First-principles data

| Compound | Case | Method | Remark | Result |
|---|---|---|---|---|
| amorphous CaMgSi2O6 | one N2 molecule | r²SCAN+rVV10 | not checked against measurements; a learned potential made the glass | incorporation energy at the lowest-energy site (relative to the isolated gas species, negative if bound, median of 5 supercells) 0.49 eV; zero-point-corrected solution energy at the lowest-energy site (gas-phase reference, negative when bound, median over 5 cells) 0.56 eV |
| borosilicate glass with an atomic ratio B:Si = 4:15 (modeled as Si30B8O72) | one He atom | rev-vdW-DF2 on r²SCAN+rVV10 geometries | not checked against measurements; the glass is a bond-switching model | incorporation energy at the lowest-energy site (relative to the isolated gas species, negative if bound, median of 5 supercells) -0.06 eV |